Calculated properties

With PBEsol, we obtain for Au5Sn in R32 (-0.8% biaxial strain in the (10-10) plane) an average DOS within approximately ±0.2 eV of the Fermi level of 0.279 states/eV per atom and an average in-plane stress (σxx + σyy)/2 (tensile > 0) of -0.990 GPa.

With PBE, we obtain for LaB₂ in P6/mmm an average DOS within approximately ±0.2 eV of the Fermi level of 0.562 states/eV per atom and an average electron speed at the Fermi level of 5.335 10⁵ m/s.